Simulation summary

crystal & space group & system & theory & result \\
\hline
hexagonal GaScO$_{3}$ & P6$_{3}$cm & wavelength: 193, thickness: 2000, diameter: 50, bias: 3, gap: G0W0, bands: semilocal & AMSET (on r²SCAN's bands) & electron mobility in the photodiode 153.7 cm²/(V s); hole mobility in the photodiode 12.4 cm²/(V s) \\
Mn2Fe5Al & P4/mmm & double counting: fixed, bands: r2scan, kelvin: 600, wavelength: 5000 & r²SCAN+DMFT at 600 K with a fixed double counting & paramagnetic gap from the DMFT optics calculation 0.0 eV; DMFT reflectance at 5000 nm 87 %; DMFT absorption coefficient at 5000 nm 34.2 per μm; DMFT optical conductivity integrated up to 0.5 eV, normalized to the band-structure value 67 %; solar-weighted absorptance of a smooth, flat surface from dynamical mean-field theory 30 %; visible light transmittance of a 10 nm metal film (DMFT) 18 % \\
monoclinic Al$_{2}$Zn$_{3}$S$_{6}$ & C2 & - & DFT-HSE06 & calculated minimum vertical gap between the valence and conduction bands 3.86 eV \\
trigonal YCa$_{2}$Se$_{3}$ & P-3m1 & - & r²SCAN+rVV10, from the optical spectrum & Drude plasma energy ħω_p 3.29 eV \\
trigonal AlNdTeO$_{6}$ & P-31c & - & DFT-r2SCAN & bulk elastic modulus 158 GPa \\
triclinic Bi$_{2}$Ca$_{2}$O$_{5}$ & P-1 & - & r²SCAN+rVV10 & calculated electronic band gap 3.00 eV \\
trigonal BiY$_{3}$Se$_{2}$ & P-3m1 & - & Eliashberg theory (on r²SCAN's linear response, with PBEsol's spin-orbit correction) & product λ⟨ω²⟩ of EPC constant and mean square phonon frequency in r2SCAN, with any SOC correction 90 meV²; α²F-weighted log-average phonon energy from r2SCAN, including any correction for SOC 11.6 meV \\
tetragonal Bi$_{2}$SnLa$_{4}$ (112) & I-42d & - & DFT-PBEsol & γ$_{surf}$ 0.92 J/m^2 \\
trigonal Sn$_{2}$Ba & P-3m1 & - & rev-vdW-DF2 & ΔH$_{f}$ -0.66 eV/atom \\
cubic W$_{3}$Nb & Fm-3m & - & Ziman's formula (on r²SCAN's electron-phonon coupling, with PBEsol's spin-orbit correction) & r2SCAN phonon-limited temperature coefficient of resistivity α at 300 K with any correction for spin-orbit coupling 0.373 % per K \\
monoclinic SnGe$_{2}$O$_{6}$ (11-1) & C2/c & - & r²SCAN+rVV10 & γ$_{surf}$ 1.06 J/m^2 \\
orthorhombic InHf$_{3}$N & Cmcm & - & DFT-r2SCAN & modulus of rigidity (G) 85 GPa; Young modulus 213 GPa \\